Crystal & Space group & Case & Method & Density of states within about 0.4 eV of the Fermi energy [states/eV per atom] & Degree of spin polarisation around E$_{F}$ [%] & Maximum local spin moment [μ_B] \\
\hline
FeCo$_{2}$Ni$_{9}$ & P4/mmm & at 4 GPa & HSE & 0.295 & -29.55 & 3.497 \\